decomposition of surface-bound CH₃C(O)₂CHC(CH₂)O to surface-bound CH₃C(O)₂CHC(CH)O and hydrogen adatom on Ru(101̄5) | rev-vdW-DF2 (remark: not checked against measurements) | surface reaction energy ΔE, each adsorbate in its own cell 0.42 eV
C₂H₂* dissociation to CHC* + H* on O/Mo(110) with 10.7 O atoms/nm², simulation cell of 1.12 nm² in the surface plane | optB88-vdW//rev-vdW-DF2 (remark: not checked against measurements; the layer rearranges into a lower form than its reference; the layer has a lower arrangement that the search missed) | surface reaction energy ΔE, each adsorbate in its own cell 0.65 eV